Calculated properties

Q: What does r²SCAN give for BaAgZnGe2 (#119)?
A: The ω_p is 4.50 eV, the RMS Fermi velocity is 7.80 ×10⁵ m/s, the ρ·λ is 19.4 ×10⁻¹⁶ Ω m², the ħω_p,min is 4.30 eV, the largest intraband plasma frequency is 4.60 eV and the figure of merit ρλ along the optimal transport axis is 18.9 ×10⁻¹⁶ Ω m².

Q: What does r²SCAN give for La2Au3Sn6 (#107)?
A: The ω_p is 3.67 eV, the RMS Fermi velocity is 5.53 ×10⁵ m/s, the ρ·λ is 22.5 ×10⁻¹⁶ Ω m², the ħω_p,min is 2.65 eV, the largest intraband plasma frequency is 4.08 eV and the figure of merit ρλ along the optimal transport axis is 18.4 ×10⁻¹⁶ Ω m².

Task: estimate the r²SCAN result for Ba2Ag5Au3 (#72).
Answer: ω_p 3.21 eV, RMS Fermi velocity 6.30 ×10⁵ m/s, ρ·λ 32.2 ×10⁻¹⁶ Ω m², ħω_p,min 2.79 eV, largest intraband plasma frequency 3.41 eV and figure of merit ρλ along the optimal transport axis 28.6 ×10⁻¹⁶ Ω m²

Q: What does r²SCAN give for NiRh2Cu (#119)?
A: The ω_p is 3.54 eV, the RMS Fermi velocity is 2.20 ×10⁵ m/s, the ρ·λ is 9.96 ×10⁻¹⁶ Ω m², the ħω_p,min is 2.73 eV, the largest intraband plasma frequency is 3.89 eV and the figure of merit ρλ along the optimal transport axis is 8.89 ×10⁻¹⁶ Ω m².

Task: estimate the r²SCAN result for Hf2TiNbN (#123).
Answer: ω_p 4.35 eV, RMS Fermi velocity 4.54 ×10⁵ m/s, ρ·λ 12.3 ×10⁻¹⁶ Ω m², ħω_p,min 4.31 eV, largest intraband plasma frequency 4.36 eV and figure of merit ρλ along the optimal transport axis 11.9 ×10⁻¹⁶ Ω m²

Q: What does r²SCAN give for Sr3Ir2Ga3 (Cmcm)?
A: The ω_p is 2.66 eV, the RMS Fermi velocity is 3.23 ×10⁵ m/s, the ρ·λ is 26.4 ×10⁻¹⁶ Ω m², the ħω_p,min is 1.45 eV, the largest intraband plasma frequency is 3.24 eV and the figure of merit ρλ along the optimal transport axis is 18.0 ×10⁻¹⁶ Ω m².

Q: What does r²SCAN give for LaYCu2As4 (#99)?
A: The ω_p is 5.22 eV, the RMS Fermi velocity is 10.6 ×10⁵ m/s, the ρ·λ is 21.3 ×10⁻¹⁶ Ω m², the ħω_p,min is 0.99 eV, the largest intraband plasma frequency is 6.35 eV and the figure of merit ρλ along the optimal transport axis is 14.4 ×10⁻¹⁶ Ω m².

Task: estimate the r²SCAN result for Y4MgRu2Ag (#166).
Answer: ω_p 4.23 eV, RMS Fermi velocity 4.82 ×10⁵ m/s, ρ·λ 13.9 ×10⁻¹⁶ Ω m², ħω_p,min 4.07 eV, largest intraband plasma frequency 4.31 eV and figure of merit ρλ along the optimal transport axis 13.3 ×10⁻¹⁶ Ω m²

Task: estimate the r2SCAN+rVV10 result for BaCaN (R3m).
Answer: ω_p 2.51 eV, RMS Fermi velocity 4.56 ×10⁵ m/s, ρ·λ 35.9 ×10⁻¹⁶ Ω m², ħω_p,min 1.04 eV, largest intraband plasma frequency 2.99 eV and figure of merit ρλ along the optimal transport axis 25.5 ×10⁻¹⁶ Ω m²

Q: What does r²SCAN give for Zn2InGa4 (Immm)?
A: The ω_p is 8.70 eV, the RMS Fermi velocity is 12.3 ×10⁵ m/s, the ρ·λ is 8.40 ×10⁻¹⁶ Ω m², the ħω_p,min is 8.49 eV, the largest intraband plasma frequency is 9.08 eV and the figure of merit ρλ along the optimal transport axis is 7.88 ×10⁻¹⁶ Ω m².

Task: estimate the r²SCAN result for YRh3Zn2 (#191).
Answer: ω_p 4.53 eV, RMS Fermi velocity 4.86 ×10⁵ m/s, ρ·λ 12.5 ×10⁻¹⁶ Ω m², ħω_p,min 3.73 eV, largest intraband plasma frequency 5.81 eV and figure of merit ρλ along the optimal transport axis 8.54 ×10⁻¹⁶ Ω m²

Q: What does r2SCAN+rVV10 give for BaHg3Sb (#107)?
A: The ω_p is 3.52 eV, the RMS Fermi velocity is 8.99 ×10⁵ m/s, the ρ·λ is 36.5 ×10⁻¹⁶ Ω m², the ħω_p,min is 2.75 eV, the largest intraband plasma frequency is 3.84 eV and the figure of merit ρλ along the optimal transport axis is 30.6 ×10⁻¹⁶ Ω m².

Q: What does r²SCAN give for CeNiSn2 (#63)?
A: The ω_p is 3.37 eV, the RMS Fermi velocity is 4.24 ×10⁵ m/s, the ρ·λ is 19.7 ×10⁻¹⁶ Ω m², the ħω_p,min is 3.07 eV, the largest intraband plasma frequency is 3.62 eV and the figure of merit ρλ along the optimal transport axis is 17.3 ×10⁻¹⁶ Ω m².

Q: What does r²SCAN give for Ca2RhO4 (#65)?
A: The ω_p is 0.61 eV, the RMS Fermi velocity is 1.41 ×10⁵ m/s, the ρ·λ is 198 ×10⁻¹⁶ Ω m², the ħω_p,min is 0.23 eV, the largest intraband plasma frequency is 0.99 eV and the figure of merit ρλ along the optimal transport axis is 82.0 ×10⁻¹⁶ Ω m².

Q: What does r²SCAN give for Ti2Cu3 (#139)?
A: The ω_p is 2.53 eV, the RMS Fermi velocity is 2.54 ×10⁵ m/s, the ρ·λ is 22.6 ×10⁻¹⁶ Ω m², the ħω_p,min is 1.65 eV, the largest intraband plasma frequency is 2.87 eV and the figure of merit ρλ along the optimal transport axis is 18.3 ×10⁻¹⁶ Ω m².

Q: What does r2SCAN+rVV10 give for MnTeS (#10)?
A: The ω_p is 3.52 eV, the RMS Fermi velocity is 5.84 ×10⁵ m/s, the ρ·λ is 25.2 ×10⁻¹⁶ Ω m², the ħω_p,min is 2.25 eV, the largest intraband plasma frequency is 4.56 eV and the figure of merit ρλ along the optimal transport axis is 16.4 ×10⁻¹⁶ Ω m².